| Formula | Space group | Case | Theory | Remark | Result |
|---|---|---|---|---|---|
| monoclinic hafnium oxide | P21/c | fluorine-on-oxygen substitution (F_O), net charge +1, at the O lattice position having 3 Hf atoms 2.04 to 2.14 Å away | r²SCAN | such values missed their lab check | initial-state O 1s binding-energy shift from the perfect crystal (one atom 3.3 Å from the defect's centre) 0.22 eV; initial-state O 1s binding-energy shift from the perfect crystal (one atom 3.6 Å from the defect's centre) 0.26 eV; initial-state O 1s binding-energy shift from the perfect crystal (one atom 4.0 Å from the defect's centre, the lower in value of 2 sorts there) 0.31 eV; initial-state O 1s binding-energy shift from the perfect crystal (one atom 4.0 Å from the defect's centre, the higher in value of 2 sorts there) 0.37 eV; initial-state O 1s binding-energy shift from the perfect crystal (one atom 4.2 Å from the defect's centre, the lower in value of 2 sorts there) 0.34 eV; initial-state O 1s binding-energy shift from the perfect crystal (one atom 4.2 Å from the defect's centre, the higher in value of 2 sorts there) 0.42 eV |
| monoclinic zirconia | - | platinum-on-zirconium substitution (Pt_Zr), defect charge of 0 | r²SCAN | such values missed their lab check | initial-state O 1s binding-energy shift from the perfect crystal (one atom 2.0 Å from the defect's centre, the 3rd highest in value of 3 sorts there) 0.41 eV; initial-state O 1s binding-energy shift from the perfect crystal (mean over 2 atoms 2.0 Å from the defect's centre, the 2nd highest in value of 3 sorts there) 0.67 eV; initial-state O 1s binding-energy shift from the perfect crystal (one atom 2.0 Å from the defect's centre, the highest in value of 3 sorts there) 0.90 eV; initial-state O 1s binding-energy shift from the perfect crystal (one atom 2.1 Å from the defect's centre, the lower in value of 2 sorts there) 0.23 eV; initial-state O 1s binding-energy shift from the perfect crystal (one atom 2.1 Å from the defect's centre, the higher in value of 2 sorts there) 0.38 eV; initial-state O 1s binding-energy shift from the perfect crystal (one atom 2.9 Å from the defect's centre) -0.65 eV |